compound & space group & system & functional & net magnetic moment μ [μB/atom] \\
\hline
CoNiCu4 & Cm & (010) surface, 6.1 Å film & r2SCAN & 0.41 \\
PbMn2I6 & C2/m & sheet, 2 layers & HSE06+D3 & 1.11 \\
ZrTi$_{2}$Co$_{6}$P$_{6}$ & Fmmm & - & r2SCAN & 0.27 \\
Ir$_{3}$Co & Imm2 & (100) surface, 5.4 Å slab & vdW-DF-C09 & 0.58 \\